DFT results

When Cs8(SH)4(SeH)3F (Pm) is calculated with r2SCAN+rVV10, the formation energy is -1.08 eV/atom. We ran r2SCAN+rVV10 on ordered Ga$_{0.8}$Al$_{0.2}$N (Cmc2$_{1}$) and found that its formation energy is -0.90 eV/atom. When Hf3Sn2N2 (P-3m1) is calculated with DFT-r2SCAN, the formation energy is -1.03 eV/atom. When TiZr$_{2}$O$_{6}$ (P4$_{2}$/mnm) is calculated with DFT-HSE06, the formation energy is -3.40 eV/atom. We ran r2SCAN+rVV10 on Ga$_{4}$PtKGe$_{2}$ (R$\bar{3}$m) and found that its formation energy is -0.31 eV/atom. When PdPtCdSn (Cmcm) is calculated with DFT-PBEsol, the formation energy is -0.45 eV/atom. When Cs$_{2}$SH$_{2}$Se (P4$_{2}$/m) is calculated with r2SCAN+rVV10, the formation energy is -0.93 eV/atom. We ran DFT-r2SCAN on ZnZrGe (Pnma) and found that its formation energy is -0.58 eV/atom. We ran DFT-r2SCAN on AlZr$_{8}$ (I4/mmm) and found that its formation energy is -0.09 eV/atom. When RuTi$_{2}$O$_{6}$ (P4$_{2}$/mnm) is calculated with r2SCAN+U, the formation energy is -2.58 eV/atom. When InLuSr$_{3}$O$_{6}$ (R$\bar{3}$c) is calculated with DFT-r2SCAN, the formation energy is -2.92 eV/atom. We ran DFT-r2SCAN on ScHf2TaC4 (R-3m) and found that its formation energy is -0.88 eV/atom. As measured, TiB (Pnma) has a formation enthalpy of -160.25 kJ/mol, or -0.83044 eV/atom (298 K). When TiB (P6$_{3}$/mmc) is calculated with DFT-r2SCAN, the formation energy is -0.80 eV/atom. When Zn2Pt3O8 (P4332) is calculated with DFT-r2SCAN, the formation energy is -0.87 eV/atom. When Al$_{12}$Sc$_{35}$N$_{25}$ (C2/m) is calculated with DFT-r2SCAN, the formation energy is -1.63 eV/atom. We ran DFT-r2SCAN on Nb$_{2}$Ti$_{2}$Ba$_{3}$O$_{12}$ (R3m) and found that its formation energy is -3.23 eV/atom. We ran DFT-r2SCAN on NiTaTe$_{2}$ (Pmna) and found that its formation energy is -0.42 eV/atom. When Ti$_{3}$LiO$_{4}$ (C2/m) is calculated with DFT-r2SCAN, the formation energy is -2.75 eV/atom. When Ca$_{4}$GeI$_{4}$ (C2/m) is calculated with r2SCAN+rVV10, the formation energy is -1.50 eV/atom. We ran DFT-r2SCAN on Al$_{19}$Cu$_{6}$Se$_{32}$ (Cm) and found that its formation energy is -0.88 eV/atom. When Au$_{2}$Sr$_{5}$O$_{7}$ (C2/m) is calculated with DFT-r2SCAN, the formation energy is -2.19 eV/atom. When Re$_{2}$MoAs$_{7}$ (Cmce) is calculated with r2SCAN+rVV10, the formation energy is -0.22 eV/atom. We ran r2SCAN+rVV10 on Th$_{3}$Sr$_{2}$Na$_{2}$N$_{6}$ (R$\bar{3}$m) and found that its formation energy is -1.33 eV/atom. We ran r2SCAN+rVV10 on Ba$_{6}$BiAlB$_{6}$O$_{18}$ (R$\bar{3}$) and found that its formation energy is -2.95 eV/atom.